Computed values

| crystal | space group | system | method | remark | result |
|---|---|---|---|---|---|
| free-standing Hf0.5Zr0.5O2 slab (parent phase: polar orthorhombic Pca21, orientation: (100), cation layers: 2) | - | clean slab, polar axis along c, alternating Hf/Zr layers, in-plane lattice constants optimized, areas and face polarity labels taken from the as-cut slab | HSE06 on r2SCAN+rVV10 geometries | not checked against measurements; the film left that phase as it relaxed, and what it became depends on the search | surface excess energy per unit area relative to the parent crystal, averaged over both sides 0.663 J/m²; energy with respect to the bulk monoclinic (P21/c) phase 594.6 meV per cation; vacuum level difference between the polar faces (positive minus negative) 0.00 eV |
| a shorted capacitor of polar (Pca21) Hf0.5Zr0.5O2 (001) between TiN(110) electrodes | - | 8 cation planes thick, ordered alloy, rock-salt TiN strained to fit the film, abrupt single-domain model, polarization counted from cubic fluorite, planes counted from the interface that the polarization points away from | r2SCAN+rVV10 | not checked against measurements | average cation Bader charge in cation layer 1 2.58 e; average cation Bader charge in cation layer 2 2.66 e; average cation Bader charge in cation layer 3 2.67 e; average cation Bader charge in cation layer 4 2.67 e; average cation Bader charge in cation layer 5 2.67 e; average cation Bader charge in cation layer 6 2.66 e |
| anatase TiO2 with 2 Al for Ti and 1 O vacancy in 8 formula units | - | lowest arrangement found, stress-free, space group P-1, the ideal anatase cell's axes a ≤ b | DFT (PBEsol) | not checked against measurements; the anatase cell is partly reconstructed; a lower form of the anatase cell exists | a-axis length 3.428 Å; lattice parameter b 3.646 Å; unit-cell dimension c 10.265 Å; V/Z 31.32 Å³; greatest deviation of any interaxial angle from 90° 12.0 degrees |
| O_i near the a-Al2O3/a-InGaZnO4 interface | - | z = 0.5 Å into a-InGaZnO4 (z = 0 at interface 1), nearest bonded atoms 1 O at q = +2, 2 Ga and 1 Zn at q = -2 | hybrid DFT (HSE06) | one site in one model; shallow levels aren't counted; includes a wider rearrangement of the stack; the defect moves or rebonds away from this site | equilibrium charge state for EF = E_VBM of a-InGaZnO4 2 e; equilibrium charge state at EF = EC in a-InGaZnO4 -2 e |
| free-standing monolayer GeS (puckered) | - | - | G₀W₀@r2SCAN | - | calculated bandgap energy (Eg) 3.44 eV |
| one Al atom on free-standing monolayer 1T-ZrS2 with two S vacancies, one in each face and as close as they can be | - | - | r2SCAN+rVV10 | not checked against measurements; the empty opening is metastable | through-sheet diffusion barrier from where the atom lands 0.85 eV |
| 4H-silicon carbide | P6_3mc, No. 186 | Si vacancy adjacent to a F-for-C substitution, 4H polytype, charge -2, spin 1/2, on the hexagonal site of Si and the quasi-cubic site of C, about C1 symmetry, nucleus: Si with 4 C at 1.84 to 1.89 Å, 1.84 Å from the atom with the most spin | hybrid DFT (HSE06) | the isotropic part lacks core polarization | A_iso(²⁹Si) 31.8 MHz; ²⁹Si anisotropic hyperfine parameter b (with A∥ = a + 2b) 0.81 MHz |
| a single Ru adatom on one layer of pseudomorphic Cu on Co(0001) | - | - | transition-state theory on r2SCAN+rVV10 with RPBE's prefactor | not checked against measurements; the added element's arrangement is assumed; only a scale, as the barrier is under 3 kT | surface-diffusion hop rate per path, lowest-barrier direction, 25 °C 5.9e+11 s⁻¹; surface-diffusion hop rate per path, lowest-barrier direction, 100 °C 7.1e+11 s⁻¹; surface-diffusion hop rate per path, lowest-barrier direction, 250 °C 8.8e+11 s⁻¹; surface-diffusion hop rate per path, lowest-barrier direction, 400 °C 9.9e+11 s⁻¹ |
| amorphous Al2O3 with 7.2 OH per 100 Å² of surface | - | reaction C4H7O2* + H* → nPrCOOH at a full inhibitor layer of butanoic acid (bound by nPrCOOH + OH* → C4H7O2* + H2O; 4.5 per nm²), surface cell area 1.11 nm² | transition-state theory on ωB97M-V//r2SCAN+rVV10 | r2SCAN+rVV10 missed its lab check on layers' densities and losses; one patch of a glass that a learned potential made; the slab has a lower form | Arrhenius activation energy Ea,f of the forward step, T = 250 °C 1.25 eV; decadic logarithm of the rate constant for the forward step in s⁻¹ at 250 °C 1.2; log10 of the backward rate constant (s⁻¹) at 250 °C 10.8 |
| fcc aluminum | - | - | DFT (PBEsol) | not checked against measurements | ballistic conductance per unit area across the (001) plane 1.54 ×10¹⁵ S/m²; ballistic conductance per unit area across the (110) plane 1.45 ×10¹⁵ S/m²; ballistic conductance per unit area across the (111) plane 1.47 ×10¹⁵ S/m²; orientation-averaged ballistic conductance per unit area 1.49 ×10¹⁵ S/m² |
| m-ZrO2 (-111) slab in vacuum (P21/c, 3 cation layers) | - | bare surfaces | one-shot HSE06 on r2SCAN+rVV10 orbitals and geometries | this method missed its lab check; the k-mesh can miss a band edge | ionisation energy I from bulk Ev (mean of top and bottom faces) 7.88 eV |
| decomposition of adsorbed Ir(cyclo[CCHCHCHCH])(1,5-cyclooctadiene) to adsorbed Ir(1,5-cyclooctadiene) and adsorbed cyclo[CCHCHCHCH] on the (211) surface of iridium | - | cod: 1,5-cyclooctadiene | rev-vdW-DF2 | this method puts whole depositions too far uphill | ΔE_rxn (species adsorbed separately) -0.31 eV |